Simulation summary

We ran r2SCAN on Ag4Au4Sn [#139] and found that its V_zz at the Ag nucleus is -1.93 ×10²¹ V/m² and its EFG asymmetry parameter η at the Ag site is 0.91. When LaP3O9 [Cc] is calculated with r2SCAN, the V_zz at the La nucleus is -7.34 ×10²¹ V/m², the EFG asymmetry parameter η at the La site is 0.29, the abs(C_Q) for La is 36.5 MHz and the highest zero-field quadrupole resonance frequency of the La nuclei is 7.76 MHz. When Y2Cu2GeSi [#187] is calculated with r2SCAN, the V_zz at the Y nucleus is -1.24 ×10²¹ V/m², the EFG asymmetry parameter η at the Y site is 0.00, the V_zz at the Ge nucleus is 1.22 ×10²¹ V/m², the EFG asymmetry parameter η at the Ge site is 0.00, the abs(C_Q) for Ge is 5.76 MHz and the highest zero-field quadrupole resonance frequency of the Ge nuclei is 0.961 MHz. When Hf3Ti2In4 [#12] is calculated with r2SCAN, the V_zz at the Ti nucleus is -3.64 ×10²¹ V/m², the EFG asymmetry parameter η at the Ti site is 0.87, the abs(C_Q) for Ti is 21.8 MHz and the highest zero-field quadrupole resonance frequency of the Ti nuclei is 4.28 MHz. When Fe3NiAl4 [#123] is calculated with r2SCAN, the V_zz at the Ni nucleus is 1.88 ×10²¹ V/m², the EFG asymmetry parameter η at the Ni site is 0.00, the abs(C_Q) for Ni is 7.38 MHz and the highest zero-field quadrupole resonance frequency of the Ni nuclei is 3.69 MHz. When La2Pd3Ga9 [#15] is calculated with r2SCAN, the V_zz at the La nucleus is 1.51 ×10²¹ V/m², the EFG asymmetry parameter η at the La site is 0.20, the abs(C_Q) for La is 7.51 MHz and the highest zero-field quadrupole resonance frequency of the La nuclei is 1.60 MHz. We ran r2SCAN on Ag2CuTeS4 [#82] and found that its V_zz at the Cu nucleus is -2.41 ×10²¹ V/m², its EFG asymmetry parameter η at the Cu site is 0.00, its abs(C_Q) for Cu is 12.8 MHz, its highest zero-field quadrupole resonance frequency of the Cu nuclei is 6.42 MHz, its V_zz at the Te nucleus is 2.76 ×10²¹ V/m² and its EFG asymmetry parameter η at the Te site is 0.00. We ran r2SCAN on Li4Sr3Si2N6 [#12] and found that its V_zz at the Li nucleus is 0.27 ×10²¹ V/m², its EFG asymmetry parameter η at the Li site is 0.28, its abs(C_Q) for Li is 0.265 MHz, its highest zero-field quadrupole resonance frequency of the Li nuclei is 0.134 MHz, its V_zz at the Si nucleus is 3.93 ×10²¹ V/m² and its EFG asymmetry parameter η at the Si site is 0.79. We ran r2SCAN on Cs3LaF6 [#12] and found that its V_zz at the La nucleus is -3.31 ×10²¹ V/m², its EFG asymmetry parameter η at the La site is 0.85, its abs(C_Q) for La is 16.5 MHz and its highest zero-field quadrupole resonance frequency of the La nuclei is 3.26 MHz. When SrMg2Au [#63] is calculated with r2SCAN, the V_zz at the Sr nucleus is 4.60 ×10²¹ V/m², the EFG asymmetry parameter η at the Sr site is 0.71, the abs(C_Q) for Sr is 33.9 MHz, the highest zero-field quadrupole resonance frequency of the Sr nuclei is 5.42 MHz, the V_zz at the Mg nucleus is 1.03 ×10²¹ V/m² and the EFG asymmetry parameter η at the Mg site is 0.79. We ran r2SCAN on TlRuTeO6 [#149] and found that its V_zz at the Tl nucleus is -10.4 ×10²¹ V/m², its EFG asymmetry parameter η at the Tl site is 0.00, its V_zz at the Ru nucleus is 2.95 ×10²¹ V/m², its EFG asymmetry parameter η at the Ru site is 0.20, its abs(C_Q) for Ru is 32.8 MHz and its highest zero-field quadrupole resonance frequency of the Ru nuclei is 9.76 MHz. When MgMnRh4Al2 [#123] is calculated with r2SCAN, the V_zz at the Mg nucleus is -0.04 ×10²¹ V/m².